Simulation summary

At the DFT-PBEsol level, Hf2Zr2C (P-3m1) shows a density of states N(E) averaged over approximately E<sub>F</sub> ± 0.2 eV of 0.666 states/eV per atom, a Hill shear modulus of 63.11 GPa, a Hill Young's modulus E<sub>H</sub> of 161.5 GPa, a c<sub>11</sub> of 242.8 GPa, a c<sub>12</sub> of 74.40 GPa and a c<sub>13</sub> of 63.48 GPa.
According to HSE12, Ti<sub>2</sub>CdC (R3m, no. 160) has a density of states N(E) averaged over approximately E<sub>F</sub> ± 0.2 eV of 0.337 states/eV per atom and a ⟨v<sub>F</sub>⟩ of 5.135 10⁵ m/s.
According to DFT-HSE06, Y2CuAu (Fm-3m) (on the lattice of Y2CuGa) has a density of states N(E) averaged over approximately E<sub>F</sub> ± 0.2 eV of 0.429 states/eV per atom and a ⟨v<sub>F</sub>⟩ of 5.608 10⁵ m/s.
According to r2SCAN+SOC, Zn<sub>3</sub>IrTi<sub>4</sub> (P4/mmm, no. 123) (constrained to the Sc<sub>4</sub>IrZn<sub>3</sub> lattice) has a density of states N(E) averaged over approximately E<sub>F</sub> ± 0.2 eV of 0.886 states/eV per atom.
At the vdW-DF3-opt2 level, Cu<sub>3</sub>AsSe<sub>4</sub> (P-43m, no. 215) shows a density of states N(E) averaged over approximately E<sub>F</sub> ± 0.2 eV of 0.456 states/eV per atom.
At the SOGGA level, tetragonal YC<sub>2</sub> (biaxial ε<sub>∥</sub> = -1%, (001) plane) shows a density of states N(E) averaged over approximately E<sub>F</sub> ± 0.2 eV of 0.248 states/eV per atom, a ⟨v<sub>F</sub>⟩ of 9.536 10⁵ m/s, a total energy per atom referenced to zero strain of 2.625 meV atom⁻¹ and an avg. in-plane stress (+ = tension) of -3.092 GPa.
At the r2SCAN+SOC level, RhSrGeSi<sub>2</sub> (I4mm, no. 107) shows a density of states N(E) averaged over approximately E<sub>F</sub> ± 0.2 eV of 0.363 states/eV per atom.
According to DFT-r2SCAN, AlGa<sub>3</sub>N<sub>2</sub>As<sub>2</sub> (P3m1, no. 156) has a density of states N(E) averaged over approximately E<sub>F</sub> ± 0.2 eV of 0.101 states/eV per atom.
According to DFT (LDA), SnCu<sub>2</sub>AgAu<sub>2</sub> (P-4m2, no. 115) has a density of states N(E) averaged over approximately E<sub>F</sub> ± 0.2 eV of 0.368 states/eV per atom.
At the LDA (VWN) level, AuZr (P4/mmm, no. 123) (constrained to the TiAu lattice) shows a density of states N(E) averaged over approximately E<sub>F</sub> ± 0.2 eV of 0.764 states/eV per atom and a ⟨v<sub>F</sub>⟩ of 6.654 10⁵ m/s.
According to DFT-HSE06, InZrHf<sub>2</sub> (P4/mmm, no. 123) has a density of states N(E) averaged over approximately E<sub>F</sub> ± 0.2 eV of 0.629 states/eV per atom and a ⟨v<sub>F</sub>⟩ of 3.629 10⁵ m/s.
According to DFT-r2SCAN, MgHg2SSe2 (P3m1) has a density of states N(E) averaged over approximately E<sub>F</sub> ± 0.2 eV of 0.350 states/eV per atom.
At the WC level, Zr2InAl (Cmmm) shows a density of states N(E) averaged over approximately E<sub>F</sub> ± 0.2 eV of 0.719 states/eV per atom and a ⟨v<sub>F</sub>⟩ of 4.074 10⁵ m/s.
According to DFT-PBEsol, CuNiRuTa (Pmmm, no. 47) (constrained to the TaRuPtCu lattice) has a density of states N(E) averaged over approximately E<sub>F</sub> ± 0.2 eV of 0.250 states/eV per atom, a largest atomic spin magnetic moment of 0.000 μB, an isotropically averaged Drude plasma energy of 2.655 eV and a bulk resistivity × MFP, directional mean of 36.30 10⁻¹⁶ Ω m².
According to optB88-vdW, BiZnTi (I4/mmm, no. 139) has a density of states N(E) averaged over approximately E<sub>F</sub> ± 0.2 eV of 0.659 states/eV per atom.
According to DFT-r2SCAN, In<sub>2</sub>NAs (P-4m2, no. 115) ((001) biaxial strain, ε<sub>∥</sub> = -2.4%, ε<sub>⊥</sub> = 0) has a density of states N(E) averaged over approximately E<sub>F</sub> ± 0.2 eV of 0.171 states/eV per atom, a ⟨v<sub>F</sub>⟩ of 2.999 10⁵ m/s, a total energy per atom referenced to zero strain of 15.59 meV atom⁻¹ and an avg. in-plane stress (+ = tension) of -5.106 GPa.
According to MS0, Ir2CoNi (C2/m) has a density of states N(E) averaged over approximately E<sub>F</sub> ± 0.2 eV of 0.957 states/eV per atom, a ⟨v<sub>F</sub>⟩ of 3.766 10⁵ m/s, a spin polarisation in the vicinity of the Fermi level of 6.04 % and a largest atomic spin magnetic moment of 1.733 μB.
At the DFT-PBEsol level, AuNb<sub>2</sub> (P4/nmm, no. 129) shows a density of states N(E) averaged over approximately E<sub>F</sub> ± 0.2 eV of 0.835 states/eV per atom, an isotropically averaged Drude plasma energy of 4.680 eV, a bare in-plane plasma frequency ω<sub>p</sub>,ab of 4.642 eV, a ħω_p,c of 4.755 eV, a bulk resistivity × MFP, directional mean of 10.27 10⁻¹⁶ Ω m² and an in-plane ρλ product of 9.922 10⁻¹⁶ Ω m².
According to DFT-PBEsol, Mn<sub>8</sub>Co (I4/mmm, no. 139) (constrained to the CoNi<sub>8</sub> lattice) has a density of states N(E) averaged over approximately E<sub>F</sub> ± 0.2 eV of 1.554 states/eV per atom, a spin polarisation in the vicinity of the Fermi level of 2.09 % and a largest atomic spin magnetic moment of 0.359 μB.
According to optB86b-vdW, Hf3V2CN4 (P3m1) (on the lattice of Nb3V2CN4) has a density of states N(E) averaged over approximately E<sub>F</sub> ± 0.2 eV of 0.647 states/eV per atom and a spin polarisation in the vicinity of the Fermi level of -6.69 %.
According to DFT-PBEsol, La<sub>2</sub>OCl (R-3m, no. 166) has a density of states N(E) averaged over approximately E<sub>F</sub> ± 0.2 eV of 0.596 states/eV per atom, a ⟨v<sub>F</sub>⟩ of 4.865 10⁵ m/s, a Hill shear modulus of 42.14 GPa, a Hill Young's modulus E<sub>H</sub> of 108.7 GPa, a c<sub>11</sub> of 138.3 GPa and a c<sub>12</sub> of 53.62 GPa.
According to DFT-HSE06, GdSnC (P4/nmm) (on the lattice of GdSnO) has a density of states N(E) averaged over approximately E<sub>F</sub> ± 0.2 eV of 0.504 states/eV per atom and a largest atomic spin magnetic moment of 6.950 μB.
According to HSE03, SrCaN4 (C2) (+2% uniaxial strain along [010]) has a density of states N(E) averaged over approximately E<sub>F</sub> ± 0.2 eV of 0.406 states/eV per atom, a total energy per atom referenced to zero strain of 0.972 meV atom⁻¹ and a σ (uniaxial, tension positive) of 1.099 GPa.
According to DFT-PBEsol, Al2BiSbTe4 (P2/m, no. 10) (at 1 GPa) has a density of states N(E) averaged over approximately E<sub>F</sub> ± 0.2 eV of 0.449 states/eV per atom.